When intermetallic Gd$_3$AgGa$_5$ (space group P$\bar{6}$2m) is calculated with r2SCAN meta-GGA, the modulus of rigidity (G) is 48 GPa and the E is 120 GPa. When Co2NiPd (space group P4/nmm) is calculated with r2SCAN meta-GGA, the V/N is 11.9 Å^3/atom. When RuBi2 (space group Pnnm) is calculated with r2SCAN+rVV10, the V/N is 23.7 Å^3/atom. When the samarium nickel iridium oxide Sm$_2$NiIrO$_6$ (space group P2$_1$/c) is calculated with HSE06 hybrid DFT (remark: 4f levels left out), the calculated E$_g$^dir is 1.27 eV.